compound	space group	theory	result
hexagonal In1 Mg1 N2 V4	P-6m2, #187	PBEsol	elastic constant C33 262.4 GPa; elastic constant C44 89.65 GPa; Poisson's ratio (Hill average) 0.226; longitudinal speed of sound in a polycrystal 6.745 km/s; transverse speed of sound in a polycrystal 4.014 km/s; elastic Debye temperature 567.0 K
SrLa2Au	P4mm	PBEsol	elastic constant C33 37.15 GPa; elastic constant C44 19.72 GPa; Drude plasma energy (mean over directions) 3.248 eV; Drude plasma energy (in the basal plane) 3.448 eV; Drude plasma energy (along c) 2.807 eV; resistivity times mean free path, ρλ (mean over directions) 15.82 10⁻¹⁶ Ω m²